Computed values

* V2ZrScO6 in P1: r²SCAN+U one-dimensional rms displacement of Sc atoms at 298 K 0.065 Å, one-dimensional rms displacement of Zr atoms at 298 K 0.062 Å, one-dimensional rms displacement of V atoms at 298 K 0.061 Å, one-dimensional rms displacement of O atoms at 298 K 0.072 Å